Calculated properties

Crystal  Case  Theory  Remark  ¹⁷O C_Q [MHz]
amorphous InGaZnO4  O atom (bonded to 2 In, 1 Ga and 1 Zn at 1.91 to 2.25 Å), defect-free, quenched sample 2  r2SCAN with semicore states  such values missed their lab check; a learned potential made the glass  -2.50
In-Ga-Zn oxide (amorphous, 2:1:1 metal atomic ratio)  O atom (bonded to 3 In and 1 Zn at 1.99 to 2.34 Å), undefected host, quenched structure no. 7  r2SCAN with semicore states  such values missed their lab check; a learned potential made the glass  3.37